Computed values

* Li2ThGe2 in I4/mmm: r2SCAN density 6.71 g/cm³, decomposition energy ΔE_d (compound minus competing phases) -3 meV atom⁻¹, E_coh per atom 3.97 eV atom⁻¹, density of states at the Fermi level 0.42 per eV per atom
* AuAg2Ge in Pmmn: r2SCAN density 11.53 g/cm³, decomposition energy ΔE_d (compound minus competing phases) 141 meV atom⁻¹, E_coh per atom 3.17 eV atom⁻¹, density of states at the Fermi level 0.28 per eV per atom